Calculated properties

DFT (r2SCAN) run on orthorhombic Y2TiO5 in Pnma finished: Y a-axis RMS displacement at 298 K = 0.066 Å, rms vibrational amplitude of Y in the b direction at 298 K = 0.061 Å, rms vibrational amplitude of yttrium in the c direction at 298 K = 0.065 Å, Ti a-axis RMS displacement at 298 K = 0.058 Å, rms vibrational amplitude of Ti in the b direction at 298 K = 0.060 Å, rms vibrational amplitude of titanium in the c direction at 298 K = 0.059 Å
DFT (r2SCAN) run on NbNaKOF₅ in Pna2₁ finished: K a-axis RMS displacement at 298 K = 0.164 Å, rms vibrational amplitude of K in the b direction at 298 K = 0.128 Å, rms vibrational amplitude of potassium in the c direction at 298 K = 0.132 Å, Na a-axis RMS displacement at 298 K = 0.123 Å, rms vibrational amplitude of Na in the b direction at 298 K = 0.132 Å, rms vibrational amplitude of sodium in the c direction at 298 K = 0.125 Å
DFT (r2SCAN) run on ordered ZnTe₀.₂₅Se₀.₅S₀.₂₅ in I-42m finished: rms vibrational amplitude of sulfur in the c direction at 298 K = 0.093 Å, rms displacement of S perpendicular to c at 298 K = 0.095 Å
DFT (r2SCAN) run on CuAuF6 in R-3 finished: rms vibrational amplitude of copper in the c direction at 298 K = 0.078 Å, rms displacement of Cu perpendicular to c at 298 K = 0.088 Å, rms vibrational amplitude of gold in the c direction at 298 K = 0.077 Å, rms displacement of Au perpendicular to c at 298 K = 0.085 Å, rms vibrational amplitude of fluorine in the c direction at 298 K = 0.122 Å, rms displacement of F perpendicular to c at 298 K = 0.120 Å